Within PBE, rhombohedral ordered PdTe0.75S1.25 [R3, #146] is found to have a formation energy of -0.18 eV atom⁻¹. Within PBEsol, the Mg_Cu defect in cuprite Cu2O (1 in 16) is found to have a substitutional energy of -1.54 eV. Within PBEsol+D3(BJ), the orthorhombic NaNO2 (010) surface [Imm2, #44] (13.5 Å film) is found to have an ionisation energy of 6.25 eV. Within PET-MAD-S 1.6 (machine-learned potential), trigonal CsRbZrF6 [P-3m1, #164] is found to have an average volume per atom of 18.5 Å³/atom. the tetragonal TiTaRu2 (110) surface [P4/mmm, #123] (4.3 Å film) was studied in LDA (remark: doubtful: it includes the strain energy of another functional's geometry), where its surface energy σ equals 2.59 J/m2. Within GLLB-SC, the (11-20) surface of Cd3S2Se [P3m1] (6.4 Å film) is found to have a calculated lowest direct bandgap of 3.060 eV. Within MACE-MPA-0 (machine-learned potential), a neutral Sn-on-Au antisite in half-Heusler YAuSn [F-43m] (24-atom cell, from the pure elements) is found to have a defect formation energy of 2.29 eV. The Pd_Si defect (site 1 of 2) in monoclinic HfZrSi2O8 [Cm, #8] (1 in 6) was studied in PBEsol, where its calculated widest gap in the density of states around E_F equals 1.762 eV and its calculated highest occupied to lowest unoccupied eigenvalue gap equals 1.762 eV.